First-principles data

GdCuO3 (space group R-3c)
functional: r2SCAN+U
saturation magnetization: 0.00 T
energy gain of the FM state over the most stable alternative spin configuration: -114 meV per magnetic atom

TaRhCu (space group Cmcm)
functional: r²SCAN
formation enthalpy: -0.32 eV per atom

Y3SnH4 (space group P4/mmm)
functional: r²SCAN
bulk modulus K: 78 GPa

Cu2ZnMnIn2O6 (space group Pc)
functional: r2SCAN+U
net spin moment: 0.00 μB/atom